{"formula": "hydroxylated anatase TiO2 (001) facet with 4.7 singly coordinated OH groups per nm²", "case": "Ti atom (in F3Ti; bonded to 3 F, and to 2 O of the surface) of the adsorbed product of the step O-H* + TiF4 → O-TiF3* + HF, 0.78 nm⁻² coverage", "xc": "r²SCAN on r²SCAN+rVV10 geometries", "remark": "the real surface's full reconstruction is left out; the product may have lower forms", "Bader charge of Ti (ground state) [e]": 2.39}
{"formula": "bare (100) face of TiN", "case": "surface Ti atom (bonded to 5 N, and to Si of the adsorbate; level with the adsorbate-free surface's top heavy atom) beside the adsorbed product of the step SiH(NMe2)3 → SiH(NMe2)2* + NMe2*, 0.86 nm⁻² coverage", "xc": "r²SCAN on r²SCAN+rVV10 geometries", "remark": "the program warned about the relaxation's electronic state; the product may have lower forms", "Bader charge of Ti (ground state) [e]": 1.79, "Bader charge of Ti (with the core hole, counting its charge) [e]": 1.41}